First-principles data

- Cr3Si-type Mo<sub>3</sub>Os, ε<sub>biax</sub> = +1.2% in the (001) plane: DFT (PBEsol) density ρ 12.95 g/cc, mean nearest-neighbor separation 2.549 Å, shortest Os–X distance (X in the first shell) 2.752 Å, distance from osmium to the furthest atom in its first coordination sphere 2.795 Å, (001) out-of-plane strain -0.808 % [experimental value: unstrained Mo3Os (Pm-3n): density 13.1 g/cm³ (approximate)]
- BaCdMoWO<sub>8</sub> (I-4): DFT (PBEsol) density ρ 6.376 g/cc, mean nearest-neighbor separation 1.904 Å, cell parameter a 5.434 Å, lattice constant c 11.60 Å, ⟨d<sub>NN</sub>⟩ (Cd site, 8-fold coordination) 2.498 Å
- Ga<sub>2</sub>B<sub>2</sub>N<sub>3</sub>P (Pmm2): rev-vdW-DF2 density ρ 3.569 g/cc, mean nearest-neighbor separation 1.710 Å, cell parameter a 3.055 Å, lattice constant c 5.339 Å, ⟨d<sub>NN</sub>⟩ (Ga site, 3-fold coordination) 1.772 Å
- SiVN<sub>2</sub>F<sub>2</sub> (Pm): DFT (PBEsol) density ρ 3.070 g/cc, mean nearest-neighbor separation 1.688 Å, cell parameter a 5.073 Å, length of lattice vector b 2.922 Å, lattice constant c 5.292 Å, conventional unit cell angle β 90.88 °
- Li-Be-Bi compound LiBeBi (P4/nmm): DFT (PBE) density ρ 6.483 g/cc, mean nearest-neighbor separation 2.716 Å, cell parameter a 4.185 Å, lattice constant c 6.579 Å, ⟨d<sub>NN</sub>⟩ (Bi site, 4-fold coordination) 2.664 Å
- Tl<sub>2</sub>SbBi (P4/mmm), 6 GPa: PBE+D3(BJ) density ρ 11.57 g/cc, mean nearest-neighbor separation 3.246 Å, ⟨d<sub>NN</sub>⟩ (Tl site, 12-fold coordination) 3.354 Å
- Ti<sub>3</sub>AlB<sub>2</sub> (titanium aluminum boride) (P6<sub>3</sub>/mmc): DFT (PBE) density ρ 3.829 g/cc, mean nearest-neighbor separation 2.325 Å, cell parameter a 3.138 Å, lattice constant c 19.54 Å, ⟨d<sub>NN</sub>⟩ (B site, 6-fold coordination) 2.227 Å
- ordered Ga<sub>0.5</sub>Al<sub>0.5</sub>Sb (P3m1): DFT (PBEsol) density ρ 4.912 g/cc, mean nearest-neighbor separation 2.650 Å, cell parameter a 4.321 Å, lattice constant c 7.113 Å, ⟨d<sub>NN</sub>⟩ (Sb site, 4-fold coordination) 2.653 Å
- Te<sub>2</sub>SnO<sub>6</sub> (P2<sub>1</sub>/c): DFT (PBEsol) density ρ 4.989 g/cc, mean nearest-neighbor separation 1.916 Å, cell parameter a 5.548 Å, length of lattice vector b 6.952 Å, lattice constant c 9.739 Å, conventional unit cell angle β 123.6 °
- Ti-Fe-Pt-Ni compound TiFePt<sub>2</sub>Ni<sub>4</sub> (Pmmm): DFT-LDA density ρ 12.68 g/cc, mean nearest-neighbor separation 2.543 Å, cell parameter a 3.599 Å, length of lattice vector b 3.643 Å, lattice constant c 7.280 Å, ⟨d<sub>NN</sub>⟩ (Ti site, 12-fold coordination) 2.580 Å
- GeTiCSn (P3m1): r2SCAN meta-GGA density ρ 5.611 g/cc, mean nearest-neighbor separation 2.193 Å, cell parameter a 3.414 Å, lattice constant c 7.367 Å, mean first-shell distance at the Ti site 1.974 Å
- SZO (P4mm): DFT (PBEsol) density ρ 5.306 g/cc, mean nearest-neighbor separation 2.165 Å, cell parameter a 4.118 Å, lattice constant c 4.187 Å, ⟨d<sub>NN</sub>⟩ (Zr site, 6-fold coordination) 2.077 Å [experimental value: SrZrO3 (Pnma): density 5.48 g/cm³]
- Th<sub>2</sub>N<sub>2</sub>S (I4/mmm): r2SCAN meta-GGA density ρ 8.809 g/cc, mean nearest-neighbor separation 2.536 Å, cell parameter a 3.973 Å, lattice constant c 12.52 Å, ⟨d<sub>NN</sub>⟩ (S site, 22-fold coordination) 3.704 Å [experimental value: Th2N2S (Ce2O2S type, P-3m1): density 9.04 g/cm³ (X-ray density, X-ray diffraction)]
- Li2VSbO6 (P4/m): DFT (PBE) density ρ 4.424 g/cc, mean nearest-neighbor separation 1.982 Å, cell parameter a 5.257 Å, lattice constant c 3.838 Å, ⟨d<sub>NN</sub>⟩ (V site, 6-fold coordination) 1.895 Å
- AlBP<sub>2</sub> (Amm2): PBE+D3(BJ) density ρ 2.271 g/cc, mean nearest-neighbor separation 1.988 Å, cell parameter a 6.595 Å, length of lattice vector b 3.490 Å, lattice constant c 19.01 Å, mean first-shell distance at the P site 1.987 Å
- BaCd2PAs (P4mm): DFT (PBE) density ρ 5.096 g/cc, mean nearest-neighbor separation 2.786 Å, cell parameter a 4.526 Å, lattice constant c 7.445 Å, ⟨d<sub>NN</sub>⟩ (Cd site, 4-fold coordination) 2.777 Å